| crystal | symmetry | system | method | remark | result |
|---|---|---|---|---|---|
| alpha-Al₂O₃ | - | Zn_Al-Zr_Al, lowest-energy configuration for each charge state | HSEsol | not checked against measurements | algebraically smallest eigenvalue of P_ij, the elastic dipole tensor, in the 0 charge state (positive if the crystal expands) 21.2 eV; P_2 (q = 0), elastic dipole tensor eigenvalue with P_1 ≤ P_2 ≤ P_3 (positive for expansion) 27.9 eV; largest principal value of the elastic dipole tensor in charge state 0 (positive for lattice expansion) 27.9 eV |
| 4H-SiC | P6₃mc | Cl_C-Ti_Si, lowest-energy configuration for each charge state | HSE06 | the spin is unsure; not checked against measurements | lowest principal elastic dipole moment at charge +1 and E_F = E_v (positive sign: defect expands the lattice) 10.2 eV; elastic dipole tensor, middle principal component, q = +1, E_F at VBM, positive if the defect expands the lattice 29.2 eV; most positive principal value of the elastic dipole tensor for charge state +1, Fermi level pinned at the VBM (positive for an expansive defect) 32.9 eV |